First-principles data

Na2SO4-V
functional: DFT (PBE)
electronic dielectric constant: 2.24

barium strontium titanium oxide Ba3Sr2Ti5O15 in C2/m
functional: DFT (PBEsol)
electronic dielectric constant: 6.57

B4C in Cm
functional: B3LYP
electronic dielectric constant: 6.30

CsCl-type CsI in Pm-3m
functional: BLYP
electronic dielectric constant: 2.95
expt.: electronic permittivity 3.03 (CsCl type)